We ran DFT-r2SCAN on Cs2SbI5 (P4/mmm) and found that its hole mass in the heaviest direction is 0.957 mₑ and its holes' distance to the next band at their edge is 1.25 eV.
When HfYO2N (R3m) (gap: HSE06, wavelength: 589, thickness: 500) is calculated with r2SCAN+rVV10 with independent particles and HSE06's gap, at 589 nm, the refractive index at 589 nm, if that lies below the direct gap is 2.22 and the birefringence at 589 nm, if that lies below the direct gap is 0.130.
We ran DFT-r2SCAN on WLiSiN3 (P63mc) and found that its density is 7.42 g/cm³ and its cohesive energy is 5.79 eV/atom.
When ThCr2Si2-type Pd2BaAs2 is calculated with DFT-r2SCAN, the net magnetic moment is 0.00 μB/atom.